GeN₄SnZn₂ [Pc, #7] by PBEsol => hole mass (harmonic mean over directions) 0.323 m_e, energy of mixing from ZnGeN2 and ZnSnN2 in the Pna21 structure 4.208 meV/atom
C₂CaF₆O₆S₂ [R-3, #148] by mBEEF => theoretical band gap 7.05 eV
eta-N₂Ti₃ [R-3m, #166] by HSE06 (remark: doubtful: it includes the strain energy of another functional's geometry) => formation energy -1.61 eV per atom
VPd₁₂ intermetallic [Im-3, #204], Zn_Pd, 1 in 24 by r2SCAN => density of states within about 0.4 eV of the Fermi level 1.065 states/eV per atom
FeCo3Ni3 [I4mm] by PBEsol => volume 10.5 Å³ per atom
S₂SeSn₆Te₃ [C2/m, #12], (0 1 0)-oriented surface, 19.3 Å film by LAK => work function 3.94 eV
GaS₃Te₄Y₈ [R-3m, #166], Nᵢ×, 32-atom cell, from the pure elements by PET-OMAD-S (machine-learned potential) => formation energy -0.74 eV
Ge₂PbSi₅ [Fmm2, #42] by PBEsol => volume 22.7 Å³ per atom
V7Rh [Im-3m], Cu substituting for Rh, 1 in 4 by HSE06 => density of states within about 0.4 eV of the Fermi level 0.964 states/eV per atom
lithium cadmium germanide (Li₂CdGe) [Fm-3m, #225], (1 1 0)-oriented surface, 6.7 Å film by r²SCAN+rVV10 (remark: doubtful) => work function 4.03 eV
magnesium silver tin selenide (MgAg₂SnSe₄) [I-4, #82], Pb_Sn, 1 in 4 by r2SCAN => lattice constant a 6.116 Å, lattice constant c 11.81 Å, mean distance from the doped site to its 4 nearest neighbours 2.667 Å, change in volume per atom 0.717 %
Pt2NiAl3 [P-4m2], Zn substituting for Pt, 1 in 8 by HSE06 (remark: doubtful: it includes the strain energy of another functional's geometry) => substitution energy 2.55 eV
CaPd₂In₇ intermetallic [I4/mmm, #139] by HSE06 (remark: doubtful: it includes the strain energy of another functional's geometry) => formation energy -0.48 eV per atom
LaYRuPd [F-43m], Ag substituting for Ru, 1 in 8 by HSE06 (remark: doubtful) => substitution energy -0.15 eV
magnesium gallium sulfide (Mg₂Ga₂S₅) [P-3m1, #164], isolated sheet, 1 layer by r²SCAN+D3(BJ) => ionization potential 5.74 eV
CuC₄N₂H₄Cl₂, Hg_Cu in a sheet, 1 in 4 by LDA (remark: doubtful: the run may have ended in a false, metastable or unconverged electronic or spin state) => work function 5.21 eV
gold indium antimonide (Au₃In₅Sb) [Imm2, #44] by PET-OMAD-S (machine-learned potential) => lowest optical phonon at the zone centre (negative if imaginary) 35.22 cm⁻¹
Mg₃Se₄Te₄Zn₅ [Pm, #6], Br_Te (site 3 of 4), 1 in 8 by r2SCAN => substitution energy 0.85 eV
Pd₂S₃Se [P2₁, #4], V_S× (site 1 of 3), 24-atom cell by PBEsol => density of states within about 0.4 eV of the Fermi level 0.252 states/eV per atom
AsGaIn₂P₂ [Cm, #8], As_In× (next to 1 As and 3 P), 36-atom cell, from the pure elements by LDA (remark: doubtful: it includes the strain energy of another functional's geometry) => formation energy 1.87 eV
hafnium zirconium sulfide (HfZr₃S₆) [C2/m, #12], (0 1 0)-oriented surface, 10.7 Å film by HSE06 => theoretical band gap 0.00 eV
As₃Ga₂In₄Sb₃ [Pm, #6], Sb_As× (site 3 of 3), 24-atom cell, from the pure elements by r2SCAN => formation energy 0.26 eV
zirconium titanium arsenide (ZrTiAs) [I4/mmm, #139] by r2SCAN => elastic constant C33 271.8 GPa, elastic constant C44 68.98 GPa, Poisson's ratio (Hill average) 0.275, longitudinal speed of sound in a polycrystal 6.072 km/s, transverse speed of sound in a polycrystal 3.385 km/s, elastic Debye temperature 430.6 K
V3W2Mo3 [Immm] by PBEsol => density of states within about 0.2 eV of the Fermi level 0.536 states/eV per atom, shear modulus (Hill average) 103.5 GPa, Young's modulus (Hill average) 274.4 GPa, Poisson's ratio (Hill average) 0.326, longitudinal speed of sound in a polycrystal 5.875 km/s, transverse speed of sound in a polycrystal 2.988 km/s